| compound | space group | case | theory | result | observed |
|---|---|---|---|---|---|
| RuCu3Al2 | Cmmm | - | DFT (r2SCAN) | D_calc 7.499 g cm⁻³; mean nearest-neighbour distance 2.519 Å; a 3.818 Å; lattice parameter b 10.81 Å; cell length c 3.710 Å; mean distance between the ruthenium site and the 12 closest atoms 2.611 Å | - |
| AgGaSe2 (silver gallium selenide) | P4_2/m, #84 | - | DFT (r2SCAN) | D_calc 4.462 g cm⁻³; mean nearest-neighbour distance 2.452 Å; a 6.310 Å; cell length c 6.271 Å; mean interatomic distance between silver and its 2 nearest neighbouring atoms 2.495 Å | AgGaSe2 (I-42d): density 5.71 g/cm³ (single crystal) |
| ZrW2N3 | R32, #155 | - | DFT (r2SCAN) | D_calc 12.88 g cm⁻³; mean nearest-neighbour distance 2.205 Å; a 5.092 Å; cell length c 17.25 Å; mean distance between the zirconium site and the 6 closest atoms 2.260 Å | - |
| Au2SnS3 | Cc, #9 | - | DFT-PBEsol | D_calc 7.393 g cm⁻³; mean nearest-neighbour distance 2.328 Å; a 7.062 Å; lattice parameter b 11.95 Å; cell length c 7.004 Å; conventional-cell β 112.3 deg | - |
| Ti6Zn2C | P4/mmm, #123 | - | DFT (r2SCAN) | D_calc 5.251 g cm⁻³; mean nearest-neighbour distance 2.413 Å; a 4.116 Å; cell length c 8.028 Å; mean distance between the zinc site and the 12 closest atoms 2.887 Å | - |
| ε-Au3In | - | - | DFT (r2SCAN) | D_calc 15.92 g cm⁻³ | - |
| cubic magnesium silicide | - | under biaxial strain of +2% in the (110) plane | DFT (r2SCAN) | D_calc 1.947 g cm⁻³; mean nearest-neighbour distance 2.748 Å; shortest Mg–X distance (X in the first shell) 2.748 Å; maximum first-shell Mg–neighbour separation r_max 2.792 Å; lattice strain perpendicular to the (110) planes -0.750 % | unstrained Mg2Si (Fm-3m): density 1.94 g/cm³ (300 K) |
| Cu2GaBO4 | I-4, #82 | - | DFT (r2SCAN) | D_calc 5.784 g cm⁻³; mean nearest-neighbour distance 1.684 Å; a 4.453 Å; cell length c 7.863 Å; mean interatomic distance between copper and its 4 nearest neighbouring atoms 2.101 Å | - |
| BiRhCl6 | C2, #5 | - | r2SCAN+D3(BJ) | D_calc 4.086 g cm⁻³; mean nearest-neighbour distance 2.401 Å; a 6.510 Å; lattice parameter b 11.31 Å; cell length c 6.186 Å; conventional-cell β 110.6 deg | - |
| InHCl | Immm, #71 | - | DFT-PBEsol | D_calc 2.785 g cm⁻³; mean nearest-neighbour distance 2.124 Å; a 4.252 Å; lattice parameter b 4.326 Å; cell length c 19.61 Å; mean distance between the chlorine site and the 9 closest atoms 3.352 Å | - |
| SbAs3S2Se4 | Cm, #8 | - | r2SCAN+D3(BJ) | D_calc 4.945 g cm⁻³; mean nearest-neighbour distance 2.456 Å; a 19.13 Å; lattice parameter b 3.751 Å; cell length c 6.869 Å; conventional-cell β 98.17 deg | - |
| CsKRb2Mg4Sb4 | I4mm, #107 | - | DFT (r2SCAN) | D_calc 3.729 g cm⁻³; mean nearest-neighbour distance 3.190 Å; a 6.908 Å; cell length c 17.31 Å; mean interatomic distance between cesium and its 18 nearest neighbouring atoms 4.244 Å; mean interatomic distance between potassium and its 18 nearest neighbouring atoms 4.197 Å | - |
| Cs3La2ScS6 | Cm | - | DFT (r2SCAN) | D_calc 4.135 g cm⁻³; mean nearest-neighbour distance 2.902 Å; a 7.228 Å; lattice parameter b 12.51 Å; cell length c 8.468 Å; conventional-cell β 106.6 deg | - |
| SrZrAu2 | P4/mmm, #123 | - | DFT (r2SCAN) | D_calc 10.12 g cm⁻³; mean nearest-neighbour distance 3.026 Å; a 3.544 Å; cell length c 7.485 Å; mean distance between the gold site and the 5 closest atoms 2.916 Å | - |
| Y3Si | Pm-3m | - | DFT-PBEsol | D_calc 5.082 g cm⁻³; mean nearest-neighbour distance 3.241 Å; a 4.584 Å; mean distance between the silicon site and the 12 closest atoms 3.241 Å | - |
| KLaHf2O6 | P4/mmm, #123 | - | hybrid DFT (HSE06) | D_calc 7.670 g cm⁻³; mean nearest-neighbour distance 2.201 Å; a 4.075 Å; cell length c 8.226 Å; mean distance between the hafnium site and the 6 closest atoms 2.057 Å | - |